Calculated properties

compound, space group, system, theory, remark, cell volume per atom [Å³/atom]
Ba3SrO4, "Pm-3m, cubic", -, MACE-MPA-0 (machine-learned potential), -, 20.9
Co2NiCu, "P-6m2, hexagonal", -, SevenNet-0 (machine-learned potential), -, 11.2
CoNiCu, "C2, monoclinic", -1.5% isotropic strain within the (010) plane, AM05, -, 10.4
Hg3SSeTe, Imm2, -, PET-OMat-S (machine-learned potential), -, 25.2
ZrTi4Nb3N8, "R3m, rhombohedral", +1% axial strain in the [0001] direction, DFT (LDA), -, 9.9
Mg2ZnO3, "C2/m, monoclinic", +1.5% isotropic strain within the (001) plane, rigid-ion Morse (force field), -, 9.6
TaNbC2, "R-3m, rhombohedral", +0.75% axial strain in the [0001] direction, DFT-r2SCAN, -, 11.2
L21 MnRu2Si, -, -, SevenNet-l3i5 (machine-learned potential), not the ground state, 13.0